We ran r2SCAN on Nᵢ in 3C-silicon carbide (F4̄3m) (3C polytype, charge 0, C2v symmetry, atom: the defect's N, with 1 C and 2 Si as neighbours) and found that its Einstein frequency along the stiffest axis (all other atoms fixed) is 969 cm⁻¹, its Einstein wavenumber along the intermediate principal axis (all other atoms fixed) is 916 cm⁻¹ and its single-atom vibrational frequency in the softest direction with all other atoms frozen is 288 cm⁻¹.
We ran r2SCAN on Al_Hf in ordered Hf₀.₅Zr₀.₅O₂ (Pc) (polar orthorhombic phase, Hf and Zr in alternate (001) planes, charge -1, C1 symmetry, atom: the defect's Al, with 6 O as neighbours) and found that its Einstein frequency along the stiffest axis (all other atoms fixed) is 375 cm⁻¹, its Einstein wavenumber along the intermediate principal axis (all other atoms fixed) is 333 cm⁻¹, its single-atom vibrational frequency in the softest direction with all other atoms frozen is 328 cm⁻¹ and its Einstein wavenumber ν̃_E in the stiffest direction with the remaining atoms held fixed (supercell of 96 sites, one k-point) is 374 cm⁻¹.